First-principles data

CaYScO4 in I4mm | DFT (PBE) | conduction-band effective mass 0.43 m₀
Cu₂Cl₃ in R3̄c | SevenNet-l3i5 (machine-learned potential) | V/N 18.8 A^3/atom
GeSSe in P3m1, +1% strain along [11̄00], no Poisson relaxation | PBE+D3(BJ) | frequency of the lowest Γ-point optical mode (negative values denote imaginary frequencies) 146.6 cm⁻¹
Hg₂ZnTe₃ in C2, under uniaxial strain of -0.5% in the [001] direction | PET-OMat-S (machine-learned potential) | V/N 31.7 A^3/atom